Calculated properties

| crystal | space group | theory | result |
|---|---|---|---|
| As2 Ba3 Pd2 | Immm, orthorhombic | r²SCAN+rVV10 | dNN(Pd–As) 2.55 Å; dNN(Ba–Pd) 3.08 Å; dNN(Ba–As) 3.41 Å |
| Ba2 Ca6 Sr5 | Pbam, orthorhombic | r²SCAN | Ca–Ca nearest-neighbor distance 3.71 Å; dNN(Sr–Ca) 3.76 Å; dNN(Ba–Ca) 4.07 Å |
| Ba2SrBiO6 | P-31c | r²SCAN | dNN(Bi–O) 2.11 Å; dNN(Sr–O) 2.55 Å; dNN(Ba–O) 2.59 Å |
| Y2ZnIn3 | Pmm2 | r²SCAN | dNN(Zn–In) 2.66 Å; In–In nearest-neighbor distance 2.83 Å; dNN(Y–In) 3.19 Å; dNN(Y–Zn) 3.23 Å |
| SrLaAsO | Pmc21 | r²SCAN+rVV10 | dNN(La–O) 2.32 Å; dNN(Sr–O) 2.45 Å; dNN(Sr–As) 3.10 Å |
| GdCm(PO₄)₂ | I4̄m2, tetragonal | r²SCAN | dNN(P–O) 1.54 Å; dNN(Gd–O) 2.37 Å; Cm–O nearest-neighbor distance 2.38 Å |
| Ni5 Sn1 | Cmmm, orthorhombic | r²SCAN | Ni–Ni nearest-neighbor distance 2.44 Å; dNN(Ni–Sn) 2.58 Å |
| ordered VOI₀.₅Br₀.₅ | Pmm2, orthorhombic | r²SCAN+U+rVV10 | dNN(V–O) 1.97 Å; dNN(V–Br) 2.54 Å; dNN(V–I) 2.71 Å |
| Ag1 F6 Na1 Pd1 | P3̄1c, trigonal | r²SCAN | dNN(Pd–F) 1.94 Å; dNN(Na–F) 2.28 Å; dNN(Ag–F) 2.36 Å |
| C6H4MoN6O8Zn2 | I-42m | r²SCAN+rVV10 | dNN(C–H) 1.08 Å; dNN(O–N) 1.23 Å; dNN(C–N) 1.34 Å; dNN(Mo–O) 1.76 Å; dNN(Zn–O) 1.96 Å |
| Ge3 Ir4 La2 Rh1 | P4̄m2, tetragonal | r²SCAN | dNN(Ir–Ge) 2.47 Å; dNN(Rh–Ir) 2.53 Å; dNN(La–Ir) 3.23 Å |
| As1 Be2 H2 Rb1 | Cmcm, orthorhombic | r²SCAN | dNN(Be–H) 1.52 Å; dNN(Be–As) 2.26 Å; dNN(Rb–H) 3.16 Å |
| Al3 Au1 Zr3 | Cmcm, orthorhombic | r²SCAN | dNN(Au–Al) 2.49 Å; Al–Al nearest-neighbor distance 2.52 Å; dNN(Zr–Al) 2.84 Å |
| Cu4 Si4 Tb3 | Immm, orthorhombic | r²SCAN | Si–Si nearest-neighbor distance 2.40 Å; dNN(Cu–Si) 2.45 Å; dNN(Tb–Si) 2.92 Å; dNN(Tb–Cu) 2.94 Å |
| Zr3Ga | I4/mmm | r²SCAN | dNN(Zr–Ga) 3.00 Å; Zr–Zr nearest-neighbor distance 3.00 Å |
| Al1 Ir2 Si1 Sr2 | P4mm, tetragonal | r²SCAN | dNN(Ir–Si) 2.40 Å; dNN(Ir–Al) 2.49 Å; dNN(Sr–Ir) 3.21 Å; dNN(Sr–Al) 3.26 Å |
| Fe5 Ga1 | C2/m, monoclinic | r²SCAN | Fe–Fe nearest-neighbor distance 2.43 Å; dNN(Fe–Ga) 2.51 Å |
| CaIrGa3 | I4mm | r²SCAN | dNN(Ir–Ga) 2.41 Å; dNN(Ca–Ga) 3.19 Å |
| Sc1 Si1 | Pnma, orthorhombic | r²SCAN | Si–Si nearest-neighbor distance 2.41 Å; dNN(Sc–Si) 2.77 Å |
| TaRu5Ga4 | P4/mmm | r²SCAN | dNN(Ru–Ga) 2.57 Å; dNN(Ta–Ru) 2.66 Å |
| NiPd2Al3 | P4/mmm | r²SCAN | dNN(Ni–Al) 2.51 Å; dNN(Pd–Al) 2.63 Å |
| BaHg(SeO4)2 | R-3 | r²SCAN | dNN(Se–O) 1.65 Å; dNN(Hg–O) 2.38 Å; dNN(Ba–O) 2.97 Å |
| Ca1 Mg2 Pd2 | P4/mbm, tetragonal | r²SCAN | dNN(Mg–Pd) 2.76 Å; dNN(Ca–Pd) 2.95 Å |
| Ca2 Sb4 Sn1 | P4̄m2, tetragonal | r²SCAN+rVV10 | dNN(Sn–Sb) 2.87 Å; Sb–Sb nearest-neighbor distance 3.06 Å; dNN(Ca–Sb) 3.28 Å |